r2SCAN+rVV10 predicts that hydroxylated α-Al2O3(1-102), with 4.1 terminal OH and 4.1 bridging OH per nm², after adsorbing 1.6 HF per nm² (surface unit cell of 1.22 nm²) (remark: from a provisional projection; the starting surface has a lower form) has a mean H-O ICOHP for added H bonded to 1 O of -8.63 eV and a mean ICOBI per H–O bond, added H with 1 O neighbours of 0.67.
r2SCAN+rVV10 gives rutile SnO₂(110) with 14.0 H/nm² adsorbed on the clean surface (surface unit cell of 1.29 nm²) (remark: a rebuilt layer, which a real surface needn't reach; electrons probably enter the slab's conduction band, so it's sensitive to the cell and method; from a provisional projection; sensitive to the slab's thickness) a mean H-O ICOHP for added H bonded to 1 O of -9.13 eV and a mean ICOBI per H–O bond, added H with 1 O neighbours of 0.74.
r2SCAN+rVV10 gives initially bare amorphous InGaZnO4, after adsorbing 3.4 HCl per nm² (1.16 nm² cell) (remark: a rebuilt layer, which a real surface needn't reach; from a provisional projection; one patch of a glass that a learned potential made) a mean H-O ICOHP for added H bonded to 1 O of -9.27 eV and a mean ICOBI per H–O bond, added H with 1 O neighbours of 0.78.
r2SCAN+rVV10 predicts that F-bearing fluorinated hexagonal La₂O₃(0001), restructured, after 0.8 HF/nm² have adsorbed (surface unit cell of 1.20 nm²) (remark: a rebuilt layer, which a real surface needn't reach; from a provisional projection) has a mean H-O ICOHP for added H bonded to 1 O of -9.42 eV and a mean ICOBI per H–O bond, added H with 1 O neighbours of 0.84.
r2SCAN+rVV10 gives α-quartz SiO2(10-10) with 7.6 vicinal silanols per nm², after adsorbing 4.6 HF per nm² (1.31 nm² cell) (remark: from a provisional projection) a mean H-O ICOHP for added H bonded to 1 O of -8.79 eV and a mean ICOBI per H–O bond, added H with 1 O neighbours of 0.71.
r2SCAN+rVV10 predicts that fluorinated anatase-phase TiO₂(001) with 4.7 nm⁻² terminal F, after adsorbing 1.6 nm⁻² of HF (surface unit cell of 1.28 nm²) (remark: a rebuilt layer, which a real surface needn't reach; from a provisional projection) has a mean H-O ICOHP for added H bonded to 1 O of -9.12 eV and a mean ICOBI per H–O bond, added H with 1 O neighbours of 0.75.
r2SCAN+rVV10 gives hydroxylated tetragonal SrTiO₃(001) (SrO termination, reconstructed) with Sr-Sr bridging OH and lattice OH, after adsorbing 6.6 HCl per nm² (surface unit cell of 1.21 nm²) (remark: a rebuilt layer, which a real surface needn't reach; from a provisional projection) a mean H-O ICOHP for added H bonded to 1 O of -9.24 eV and a mean ICOBI per H–O bond, added H with 1 O neighbours of 0.76.